DFT results

Os2Lu (space group #227) | r2SCAN | theoretical density: 17.76 g/cm³ | formation energy with respect to competing phases: 60 meV atom⁻¹ | cohesive energy per atom: 7.20 eV/atom | DOS at the Fermi level: 1.01 per eV per atom